First-principles data

With harmonic transition-state theory on optB88-vdW//rev-vdW-DF2, we obtain for the reaction Ti(N(CH3)2)3* → Ti(N(CH3)2)2* + N(CH3)2* on Al-terminated γ-TiAl(110) (remark: the same calculation in rev-vdW-DF2 missed its lab check on barriers; the program warned about an electronic state) a decadic logarithm of the forward rate coefficient in s⁻¹ at 200 °C of 2.3, a decadic logarithm of the forward rate coefficient in s⁻¹ at 300 °C of 4.1, a decadic logarithm of the forward rate coefficient in s⁻¹ at 400 °C of 5.4 and a log10 k_b (s⁻¹ per site, unit coverages) at 300 °C of 3.7.

With harmonic transition-state theory on RPBE//rev-vdW-DF2, we obtain for the reaction (EtCp)* → cyclo[C(CHCH3)CHCHCHCH]* + H* on Ni-terminated δ-Ni2Si(100) (axes b < a < c) a decadic logarithm of the forward rate coefficient in s⁻¹ at 200 °C of 6.1, a decadic logarithm of the forward rate coefficient in s⁻¹ at 300 °C of 7.3, a decadic logarithm of the forward rate coefficient in s⁻¹ at 400 °C of 8.1 and a log10 k_b (s⁻¹ per site, unit coverages) at 300 °C of 7.2.

With harmonic transition-state theory on RPBE//rev-vdW-DF2, we obtain for the reaction CH3NH2* → CH3NH* + H* on Ni(111) a decadic logarithm of the forward rate coefficient in s⁻¹ at 200 °C of -0.3, a decadic logarithm of the forward rate coefficient in s⁻¹ at 300 °C of 2.1, a decadic logarithm of the forward rate coefficient in s⁻¹ at 400 °C of 3.7, a log10 k_b (s⁻¹ per site, unit coverages) at 300 °C of 3.5 and a reactive sticking coefficient at 300 °C (log10) of -11.2.

Calculations on the surface reaction H2(ad) → 2 H(ad) on Mo(321) with coadsorbed SiCl (5.4 nm⁻²) (supercell area of 1.11 nm²) with harmonic transition-state theory on RPBE//rev-vdW-DF2 (remark: an adsorbed state may be short-lived; it may split as it lands; the layer is metastable) yield a decadic logarithm of the forward rate coefficient in s⁻¹ at 200 °C of 11.9, a decadic logarithm of the forward rate coefficient in s⁻¹ at 300 °C of 12.1 and a decadic logarithm of the forward rate coefficient in s⁻¹ at 400 °C of 12.2.

Calculations on the reaction Al(N(CH3)2)2(acac)* → Al(N(CH3)2)2* + acac* on Al-terminated θ-CuAl2(001) (acac: acetylacetonate) with harmonic transition-state theory on RPBE//rev-vdW-DF2 (remark: the surface itself rearranges; DFT didn't follow the whole path) yield a decadic logarithm of the forward rate coefficient in s⁻¹ at 200 °C of -0.4, a decadic logarithm of the forward rate coefficient in s⁻¹ at 300 °C of 1.9, a decadic logarithm of the forward rate coefficient in s⁻¹ at 400 °C of 3.5, a log10 k_b (s⁻¹ per site, unit coverages) at 300 °C of 2.2 and a reactive sticking coefficient at 300 °C (log10) of -14.1.

With harmonic transition-state theory on RPBE//rev-vdW-DF2, we obtain for breakdown of CH3NC(CH3)(O)NCH3 already adsorbed on ruthenium (0001) into CH3NC(CH3)O* and CH3N* a decadic logarithm of the forward rate coefficient in s⁻¹ at 200 °C of 10.8, a decadic logarithm of the forward rate coefficient in s⁻¹ at 300 °C of 11.3, a decadic logarithm of the forward rate coefficient in s⁻¹ at 400 °C of 11.6 and a log10 k_b (s⁻¹ per site, unit coverages) at 300 °C of -7.0.

With harmonic transition-state theory on RPBE//rev-vdW-DF2, we obtain for the reaction Co(CH3CH(CH3)NCHCNCH(CH3)CH3)(iPr-dad)* → Co(iPr-dad)* + CH3CH(CH3)NCHCNCH(CH3)CH3* on Co/Si-terminated CoSi(100) (iPr-dad: 1,4-diisopropyl-1,4-diazabutadiene) (remark: the saddle has no imaginary mode on a rigid slab; close to its periodic image, so may depend on the cell's size; the barrier may be too low, as DFT didn't follow the whole path) a decadic logarithm of the forward rate coefficient in s⁻¹ at 200 °C of 2.7, a decadic logarithm of the forward rate coefficient in s⁻¹ at 300 °C of 4.5, a decadic logarithm of the forward rate coefficient in s⁻¹ at 400 °C of 5.8 and a log10 k_b (s⁻¹ per site, unit coverages) at 300 °C of -3.1.

With harmonic transition-state theory on optB88-vdW//rev-vdW-DF2, we obtain for the MoF6* + Si* -> MoF5* + SiF* step on the Si-terminated Mo3Si(110) slab (remark: the same calculation in rev-vdW-DF2 missed its lab check on barriers) a 200 °C forward rate constant per site at unit coverages, log10(k/s⁻¹) of 3.7, a 300 °C forward rate constant per site at unit coverages, log10(k/s⁻¹) of 5.2, a 400 °C forward rate constant per site at unit coverages, log10(k/s⁻¹) of 6.2 and a log10 k_b (s⁻¹ per site, unit coverages) at 300 °C of -2.5.

With harmonic transition-state theory on RPBE//rev-vdW-DF2, we obtain for the reaction Al(C2H5)2* → Al(C2H5)* + C2H5* on Al-terminated Al3Ti(110) (remark: no saddle, as the path falls straight to the products) a decadic logarithm of the forward rate coefficient in s⁻¹ at 200 °C of 11.1, a decadic logarithm of the forward rate coefficient in s⁻¹ at 300 °C of 11.3, a decadic logarithm of the forward rate coefficient in s⁻¹ at 400 °C of 11.4 and a log10 k_b (s⁻¹ per site, unit coverages) at 300 °C of 10.0.

Calculations on the reaction cyclo[CH2CH2CH2CH2CH2CH2CHCH]* → cyclo[CH2CH2CH2CHCH2CH2CHCH]* + H* on Ir(211) with harmonic transition-state theory on optB88-vdW//rev-vdW-DF2 (remark: the same calculation in rev-vdW-DF2 missed its lab check on barriers) yield a decadic logarithm of the forward rate coefficient in s⁻¹ at 200 °C of 6.7, a decadic logarithm of the forward rate coefficient in s⁻¹ at 300 °C of 7.8, a decadic logarithm of the forward rate coefficient in s⁻¹ at 400 °C of 8.6, a log10 k_b (s⁻¹ per site, unit coverages) at 300 °C of 4.5 and a reactive sticking coefficient at 300 °C (log10) of 0.0.

Calculations on CO* → C* + O* on Al/Sc-terminated Al3Sc(111) with harmonic transition-state theory on r2SCAN+rVV10//rev-vdW-DF2 (remark: the same calculation in rev-vdW-DF2 missed its lab check on barriers; no saddle, as the path falls straight to the products) yield a decadic logarithm of the forward rate coefficient in s⁻¹ at 200 °C of 8.8, a decadic logarithm of the forward rate coefficient in s⁻¹ at 300 °C of 9.2, a decadic logarithm of the forward rate coefficient in s⁻¹ at 400 °C of 9.6 and a reactive sticking coefficient at 300 °C (log10) of 0.0.

Calculations on the reaction Co(CH3C(O)CHC(CH2)O)(acac)* → Co(acac)* + CH3C(O)CHC(CH2)O* on Co(0001) (acac: acetylacetonate) with harmonic transition-state theory on rev-vdW-DF2 (remark: this method missed its lab check on barriers; no saddle, and the path may rise further) yield a decadic logarithm of the forward rate coefficient in s⁻¹ at 200 °C of 6.0, a decadic logarithm of the forward rate coefficient in s⁻¹ at 300 °C of 7.2, a decadic logarithm of the forward rate coefficient in s⁻¹ at 400 °C of 8.1 and a log10 k_b (s⁻¹ per site, unit coverages) at 300 °C of 9.4.